First-principles data

Within r²SCAN+U, monoclinic FeGa2GeO6 (C2/c, #15) is found to have an electron effective mass for density of states calculations of 0.29 m_e, an effective density of states in the conduction band at 300 K of 4e+18 per cm³, a spacing of the two lowest conduction bands in the spin channel of the CBM of 2.05 eV, a valence-band hole effective mass of 14 m_e, a hole density-of-states effective mass of 11 m_e and a 300 K effective density of valence-band states NV of 9.1e+20 per cm³. orthorhombic BaMgS3Zn (Cmcm, #63) was studied in r2SCAN meta-GGA, where its electron effective mass for density of states calculations equals 0.56 m_e, its effective density of states in the conduction band at 300 K equals 1.1e+19 per cm³, its spacing of the two lowest CBs equals 0.32 eV, its valence-band hole effective mass equals 0.97 m_e, its hole density-of-states effective mass equals 1.1 m_e and its 300 K effective density of valence-band states NV equals 3e+19 per cm³. Within r²SCAN+rVV10, monoclinic Br4HgRbTl (P2_1/m, #11) is found to have an electron effective mass for density of states calculations of 1.9 m_e, an effective density of states in the conduction band at 300 K of 6.6e+19 per cm³, a spacing of the two lowest CBs of 0.14 eV, a valence-band hole effective mass of 3.4 m_e, a hole density-of-states effective mass of 7.0 m_e and a 300 K effective density of valence-band states NV of 4.6e+20 per cm³. tetragonal Al2SeSi (I-42d, #122) was studied in r2SCAN meta-GGA, where its electron effective mass for density of states calculations equals 0.63 m_e, its effective density of states in the conduction band at 300 K equals 1.3e+19 per cm³, its spacing of the two lowest CBs equals 0.00 eV, its valence-band hole effective mass equals 0.59 m_e, its hole density-of-states effective mass equals 2.3 m_e and its 300 K effective density of valence-band states NV equals 8.6e+19 per cm³. hexagonal B5Ca3La3O15 (P6_3mc, #186) was studied in r2SCAN meta-GGA, where its electron effective mass for density of states calculations equals 37 m_e, its effective density of states in the conduction band at 300 K equals 5.5e+21 per cm³, its spacing of the two lowest CBs equals 0.00 eV, its valence-band hole effective mass equals 1.9 m_e, its hole density-of-states effective mass equals 1.7 m_e and its 300 K effective density of valence-band states NV equals 5.6e+19 per cm³. orthorhombic Al2AmSe4 (Cccm, #66) was studied in r²SCAN+rVV10, where its electron effective mass for density of states calculations equals 0.44 m_e, its effective density of states in the conduction band at 300 K equals 7.4e+18 per cm³, its spacing of the two lowest conduction bands in the spin channel of the CBM equals 0.10 eV, its energy of the opposite-spin conduction band minimum above the CBM equals 0.44 eV, its valence-band hole effective mass equals 15 m_e and its hole density-of-states effective mass equals 8.7 m_e. monoclinic C4H10N12O2 (Cc, #9) was studied in r²SCAN+rVV10, where its electron effective mass for density of states calculations equals 13 m_e, its effective density of states in the conduction band at 300 K equals 1.1e+21 per cm³, its spacing of the two lowest CBs equals 0.00 eV, its valence-band hole effective mass equals 17 m_e, its hole density-of-states effective mass equals 11 m_e and its 300 K effective density of valence-band states NV equals 9.5e+20 per cm³. Within r²SCAN+rVV10, triclinic C19H17NS (P-1, #2) is found to have an electron effective mass for density of states calculations of 3.1 m_e, an effective density of states in the conduction band at 300 K of 1.4e+20 per cm³, a spacing of the two lowest CBs of 0.02 eV, a valence-band hole effective mass of 21 m_e, a hole density-of-states effective mass of 10 m_e and a 300 K effective density of valence-band states NV of 8.5e+20 per cm³. Within r2SCAN meta-GGA, monoclinic Ag2F8RuSr (P2/m, #10) is found to have an electron effective mass for density of states calculations of 19 m_e, an effective density of states in the conduction band at 300 K of 2.1e+21 per cm³, a spacing of the two lowest conduction bands in the spin channel of the CBM of 0.05 eV, a hole density-of-states effective mass of 22 m_e, a 300 K effective density of valence-band states NV of 2.5e+21 per cm³ and a splitting between the top valence band and the next same-spin band of 0.18 eV. Na2AgZrF8 (Cmmm) was studied in r2SCAN meta-GGA, where its electron effective mass for density of states calculations equals 19 m_e, its effective density of states in the conduction band at 300 K equals 2.1e+21 per cm³, its spacing of the two lowest conduction bands in the spin channel of the CBM equals 3.97 eV, its valence-band hole effective mass equals 31 m_e, its hole density-of-states effective mass equals 19 m_e and its 300 K effective density of valence-band states NV equals 2e+21 per cm³. Na3Li3MgCl8 (R-3m) was studied in r2SCAN meta-GGA, where its electron effective mass for density of states calculations equals 0.43 m_e, its effective density of states in the conduction band at 300 K equals 7.1e+18 per cm³, its spacing of the two lowest CBs equals 1.24 eV, its valence-band hole effective mass equals 3.1 m_e, its hole density-of-states effective mass equals 8.3 m_e and its 300 K effective density of valence-band states NV equals 6e+20 per cm³. Within r2SCAN meta-GGA, monoclinic Mg2O5Te (C2/c, #15) is found to have an electron effective mass for density of states calculations of 0.47 m_e, an effective density of states in the conduction band at 300 K of 8e+18 per cm³, a spacing of the two lowest CBs of 1.85 eV, a valence-band hole effective mass of 3.8 m_e, a hole density-of-states effective mass of 7.8 m_e and a 300 K effective density of valence-band states NV of 5.5e+20 per cm³.